DFT results

InFBrI (space group R3m) was studied in BEEF-vdW (remark: without LO-TO splitting), where its highest Γ-point phonon frequency equals 239 cm^-1.